DFT results

Compound & Space group & Case & Theory & Remark & Result \\
\hline
bare W(110) & - & reaction RuCpEt(CO)2 → C9H9O2Ru* + H* (by C-H scission; RuCpEt(CO)2 = dicarbonyl(cyclopentadienyl)(ethyl)ruthenium), 1.13 nm² cell & r²SCAN+rVV10 & not checked against measurements & reaction energy with the products still adsorbed and the surface annealed, referenced to the separated reactants -5.25 eV \\
aluminum replacing nickel at an asymmetric Σ27 (1 -4 1)/(-11 -4 5) grain boundary with 35.4° misorientation in CsCl-structured NiAl & - & lowest arrangement found, 7.66 antisite atoms per nm² & PBEsol + Landauer transport & the same calculation in r2SCAN missed its lab check on pure metals' clean boundaries; includes any change in the boundary's own structure; may depend on the cell's size & excess specific resistance relative to the clean boundary 0.491 fΩ m² \\
an isolated pair of neutral Mo and La atoms & - & lowest electronic state found, spin-unrestricted & scalar-relativistic r²SCAN & - & difference between the numbers of majority- and minority-spin electrons at 1.4 Å 1; difference between the numbers of majority- and minority-spin electrons at 1.5 Å 1; difference between the numbers of majority- and minority-spin electrons at 1.6 Å 1; difference between the numbers of majority- and minority-spin electrons at 1.8 Å 1; difference between the numbers of majority- and minority-spin electrons at 2 Å 3; difference between the numbers of majority- and minority-spin electrons at 2.2 Å 3 \\
bare Cu(111) & - & reaction AlMe2(OiPr) → AlMe(OiPr)* + Me* (AlMe2(OiPr) = isopropoxodimethylaluminium) at a full inhibitor layer of acetylacetone (enol) (bound by Hacac → C5H7O2* + ½ H2; 2.7 per nm²), 1.48 nm² cell & optB88-vdW//r²SCAN+rVV10 & not checked against measurements; the inhibitors move aside, over an unknown barrier & reaction energy to the adsorbed products, relative to the separated reactants -1.28 eV \\
gas-phase dissociative ionization e⁻ + Ru(chd)(CO) → Ru(chd)⁺ + CO + 2 e⁻ & - & chd: 1,3-cyclohexadiene & r²SCAN-D4//ωB97X-D3(BJ) & not checked against measurements & thermochemical threshold Eth(0 K) 8.73 eV \\
the gas-phase dissociative electron attachment e⁻ + FeBr(CO)4 → Fe(CO)4 + Br⁻ & - & - & PBE0-D3(BJ)//ωB97X-D3(BJ) & not checked against measurements; a ground state's spin is unsure & thermochemical threshold Eth(0 K) -0.61 eV \\
gas-phase reaction Al(OMe)3 + H2O → Al(OH)(OMe)2 + MeOH & - & - & ωB97M(2)//PBE0-D3(BJ) & not checked against measurements & ΔH_298K for the reaction -2.6 kJ mol⁻¹ \\
the gas-phase dissociative ionization e⁻ + GaH(OH2) → GaH⁺ + H2O + 2 e⁻ & - & - & r²SCAN-D4//ωB97X-D3(BJ) & not checked against measurements & thermochemical threshold Eth(0 K) 8.65 eV \\
zinc-blende InAs & F-43m & O on As's site, charge +1, no free-carrier scattering, 1e20 defects/cm³ & HSE06 (partly with r²SCAN force constants) + T-matrix and Boltzmann transport & the same calculation in r2SCAN missed its lab check on dopants that give free carriers; the defect's scattering is probably a little low & lattice thermal conductivity at 300 K with a boundary scattering length of 20 nm 2.59 W/(m K); lattice thermal conductivity at 300 K with a boundary scattering length of 100 nm 4.51 W/(m K); lattice thermal conductivity at 300 K with a boundary scattering length of 1000 nm 6.65 W/(m K) \\
La,Nb-codoped polar orthorhombic HfO2 (Pca2₁) with 6.25% La and 6.25% Nb on the cation sites & - & stress-free, one quasi-random Hf28La2Nb2O64 cell & GGA-PBEsol & not checked against measurements & B_VRH 206 GPa; shear modulus (Voigt–Reuss–Hill average) 103 GPa \\
clean C54 TiSi2(001) surface & - & C atom (bonded to 2 H, C and Ga; one of 2 alike) of intact adsorbed GaEt3, coverage 0.64 per nm² & r²SCAN+rVV10 & the thin slab distorts; the surface is metastable, as it has a lower form; at best metastable, as a reacted form is lower & smallest bond length d(C–H) 1.09 Å; largest bonded C–H distance 1.10 Å; bond distance R(C–C) 1.53 Å; d(C–Ga) 2.01 Å; height along the surface normal, measured from the adsorbate-free slab's topmost heavy atom 3.2 Å \\
an isolated pair of neutral He and Ar atoms & - & lowest electronic state found, relative to the separate atoms & scalar-relativistic MP2 & the same calculation in r2SCAN missed its lab check on noble gases' repulsion below 80 eV & potential energy of interaction with the atoms 1.2 Å apart 10.86 eV; potential energy of interaction with the atoms 1.3 Å apart 7.827 eV; potential energy of interaction with the atoms 1.4 Å apart 5.573 eV; potential energy of interaction with the atoms 1.5 Å apart 3.928 eV; potential energy of interaction with the atoms 1.6 Å apart 2.745 eV; potential energy of interaction with the atoms 1.8 Å apart 1.311 eV \\
gaseous WOCl4(NHMe2) & - & name: tetrachloro(dimethylamine)oxotungsten & ωB97M-V without VV10//ωB97X-D3(BJ) & not checked against measurements & isotropic static electronic polarizability 20.8 Å3 \\
clean Si(001)-(2×1) apart from the reaction site & - & reaction Si2H5* → SiH2* + SiH3* (decomposition of an adsorbed fragment; the group's SiH3 moves to a surface Si atom that is three or more bonds from its site, and its Si atom bonds to a surface Si atom that is two bonds from its site) at the two atoms of one dimer (Si-Si2H5 and Si-H), 2.36 nm² cell & HSE06-D3(BJ)//r²SCAN+rVV10 & r2SCAN+rVV10 missed its lab check on barriers; a state with two lone dangling bonds may have a lower, spin-polarized form; other bonds change too & energy barrier 1.54 eV; barrier for the reverse reaction 2.17 eV \\
reaction Mo((CH3)3CN)2(N(CH3)2)2* + H* → Mo((CH3)3CN)2(N(CH3)2)* + HN(CH3)2* on Si-terminated tetragonal MoSi2(112) & - & - & rev-vdW-DF2 & the barrier may be far too high, as the path may not begin at the reactant's lowest pose & Mo-N bond length in the transition state (breaking bond) 3.65 Å; length of the forming N-H bond in the transition state 1.45 Å; transition-state imaginary-mode wavenumber with immobile slab atoms, sign dropped 1053 cm^-1; net QTAIM charge on the adsorbate in the transition state -0.90 e; ΔZPE‡ (forward) -0.10 eV \\
Si0.5Ge0.5(100), with OH on each dimer's Si and H on its Ge, on alternate sides of the row & - & (dimethylamino)trimethylsilane adsorbed, 1.22 nm² cell & HSE06-D3(BJ)//r²SCAN+rVV10 & not checked against measurements; one random arrangement of the alloy & ΔE_ads for the molecularly adsorbed state (negative = stable) -0.90 eV \\
MoP (molybdenum phosphide) & P-6m2 & freestanding 0.8 nm thick membrane with (0001) surface orientation, made, 5 atomic layers, both faces Mo-terminated & PBEsol on rescaled r²SCAN geometries & this method missed its lab check on elements' work functions & WF 4.20 eV \\
Ca–I pair (neutral atoms, isolated) & - & lowest electronic state found, head-on collision, by centre-of-mass energy & scalar-relativistic MP2 & not checked against measurements & r_min at 1000 eV 0.609 Å; r_min at 3000 eV 0.4171 Å \\
gas-phase dissociative ionization e⁻ + S2 → S⁺ + S + 2 e⁻ & - & parent molecule: disulfur & CCSD(T)//ωB97X-D3(BJ) & not checked against measurements & thermochemical threshold Eth(0 K) 14.53 eV \\
amorphous HfO2 with 6.7 OH/nm² & - & reaction O-[C4H12NSi]* + Hf(NMe2)4 → O-Hf(NMe2)3* + [C4H12NSi]NMe2 (Hf(NMe2)4 = tetrakis(dimethylamido)hafnium) at a full inhibitor layer of bis(dimethylamino)dimethylsilane (bound by SiMe2(NMe2)2 + H* → SiC4H12N* + C2H7N; 1.7 per nm²), 1.19 nm² cell, gas at 10 Pa & transition-state theory on HSE06-D3(BJ)//r²SCAN+rVV10 & not checked against measurements; a higher saddle may lie on the way; an unconfirmed saddle; one patch of a glass that a learned potential made; other bonds change too; with estimated vibrations & log₁₀ of the net reaction rate per surface site (s⁻¹) at 150 °C, side reactions ignored -21.6; log₁₀ of the net reaction rate per surface site (s⁻¹) at 250 °C, side reactions ignored -19.0; log₁₀ of the net reaction rate per surface site (s⁻¹) at 350 °C, side reactions ignored -17.2 \\
bare TiN(100) surface & - & reaction Ru(tmm)(CO)3 → Ru(tmm)(CO)2* + CO* (Ru(tmm)(CO)3 = tricarbonyl(trimethylenemethane)ruthenium) at a full inhibitor layer of N,N-dimethylaniline (bound by PhNMe2 → C8H10N* + ½ H2; 2.2 per nm²), less one molecule per cell,, 1.78 nm² cell, gas at 10 Pa & transition-state theory on optB88-vdW//r²SCAN+rVV10 & not checked against measurements; its electronic state is in doubt; with estimated vibrations & Arrhenius activation energy referenced to the adsorbed state at 250 °C 0.43 eV; log10 of the surface reaction rate constant relative to the adsorbed state, k in s⁻¹, T = 250 °C 9.0; log10(k_rev/s⁻¹) at 250 °C 9.6; log10 of the site-normalized forward reaction rate in s⁻¹ at 250 °C, treating the reaction as irreversible 4.1 \\
dissociation of SiIN(C(CH3)(NCH3))(CH3)* into SiN(C(CH3)(NCH3))(CH3)* and I* on Co/Si-terminated CoSi(100) & - & - & harmonic transition-state theory on r²SCAN+rVV10//rev-vdW-DF2 & the same calculation in rev-vdW-DF2 missed its lab check on barriers; an adsorbate has partly split; close to its periodic image, so may depend on the cell's size; the slab's lower magnetic state isn't used & log10(k1/s⁻¹), forward step, T = 200 °C 10.5; log10(k1/s⁻¹), forward step, T = 300 °C 10.9; log10(k1/s⁻¹), forward step, T = 400 °C 11.2 \\
the gas-phase dissociative ionization e⁻ + n-C4H10 → nPr⁺ (rearranged) + CH3 + 2 e⁻ & - & parent molecule: butane & ωB97M-V//ωB97X-D3(BJ) & - & thermochemical threshold Eth(0 K) 10.86 eV \\
gas-phase dissociative electron attachment e⁻ + ZrCl3(NMe2) → ZrCl3 + NMe2⁻ & - & - & B2GP-PLYP-D3(BJ)//ωB97X-D3(BJ) & not checked against measurements & thermochemical threshold Eth(0 K) 3.54 eV \\
gaseous BH3(NMe3) & - & name: trihydrido(trimethylamine)boron & PBE0-D3(BJ)//ωB97X-D3(BJ) & not checked against measurements & first vertical ionization energy 10.05 eV; AIE 8.57 eV \\
surface ring cyclo[C(CH2CH3)CH2CH2CHCH] on Si-terminated IrSi(011) (in the setting with b < a < c) & - & - & rev-vdW-DF2 & - & q_Bader(ads) -1.23 e; ΔΦ (after minus before adsorption) at one adsorbate per 1.57 nm² -0.33 eV; highest adsorbate normal-mode frequency (harmonic approximation) 3008 cm^-1 \\
surface step CH3OH* + Br* → CH3O* + HBr* on an Mo(110) slab carrying 5.3 preadsorbed Br atoms per nm² & - & 1.12 nm² cell & r²SCAN+rVV10//rev-vdW-DF2 & the same calculation in rev-vdW-DF2 missed its lab check on clean surfaces' barriers; the layer rearranges into a higher form than its reference, and a lower one may exist & transition-state energy relative to the separately adsorbed reactants 1.45 eV; Ea,rev (from separately adsorbed products) 0.59 eV \\
adsorbate-free Rh (111) facet & - & C atom (bonded to 2 H, C and S) of intact adsorbed EtSH, coverage 1.01 per nm² & r²SCAN+rVV10 & at best metastable, as a reacted form is lower & smallest bond length d(C–H) 1.09 Å; largest bonded C–H distance 1.10 Å; bond distance R(C–C) 1.51 Å; d(C–S) 1.84 Å; height along the surface normal, measured from the adsorbate-free slab's topmost heavy atom 3.1 Å \\
the reaction RhH(PF3)* → RhH* + PF3* on Si-terminated MnP-type RhSi(011) (axes b < a < c) & - & - & r²SCAN+rVV10//rev-vdW-DF2 & the same calculation in rev-vdW-DF2 missed its lab check & reaction barrier measured from the adsorbed reactant 1.61 eV \\
activated complex in the gas-phase addition reaction between WO2Cl2 and CH3OH that gives WO(CH3O)(OH)Cl2 & - & singlet path & ωB97X-D3(BJ) & - & r_H–O (breaking bond) 1.24 Å; Mayer bond order of the scissile hydrogen–oxygen bond 0.41; r_W–O (forming bond) 2.09 Å; Mayer's bond order for the nascent tungsten-oxygen bond 0.62; r_H–O (forming bond) 1.21 Å; Mayer's bond order for the nascent hydrogen-oxygen bond 0.48 \\
bare α-Al2O3(1-102) & - & recoil ejection of O from the surface, kick along the outward normal to the O atom, which has 3 O-Al bonds to the surface and is outermost, 1.22 nm² cell at 0 K & r²SCAN & on a coarse k-mesh that may miss the band edges & calculated slab Eg before the momentum kick 4.85 eV \\
Pd⁻ production from gas-phase PdBr by electron attachment with Br atom loss & - & - & ωB97M-V//ωB97X-D3(BJ) & not checked against measurements; includes a large, rough spin-orbit shift & thermochemical threshold Eth(0 K) 2.07 eV \\